Simulation summary

clean W(110), surface W atom (bonded to 10 W, and to Mo and Cl of the adsorbate; level with the adsorbate-free surface's top heavy atom; one of 2 alike) beside the adsorbed product of the step MoOCl4 → MoOCl3* + Cl*, adsorbate coverage of 0.88 per nm² | r2SCAN+rVV10 (remark: not fully relaxed in its magnetic state; the product may have lower forms) | min. W-W bond distance: 2.66 Å | upper end of the W–W bond-length range: 3.16 Å | W(surface)-Mo(adsorbate) bond distance: 2.47 Å | W(surface)-Cl(adsorbate) bond distance: 2.60 Å